Computed values

gas-phase fragmentation of precursor ion [Pt(CO)2(NH3)]⁻ (a loose complex) to product ion [Pt(CO)(NH3)]⁻ by neutral loss of CO | ωB97M-V//ωB97X-D3(BJ) (remark: not checked against measurements) | dissociation energy D_0 0.93 eV
Si-doped monoclinic ZrO2 (P21/c) with 6.25% of cation sites substituted, clamped to the polar phase's (001) plane at 0% biaxial strain, in its own lowest orientation, one quasi-random Zr30Si2O64 cell | PBEsol (remark: not checked against measurements) | pseudocubic lattice parameter, shortest axis 5.038 Å | intermediate-length cell edge in the pseudocubic setting 5.290 Å | longest pseudocubic lattice parameter 5.362 Å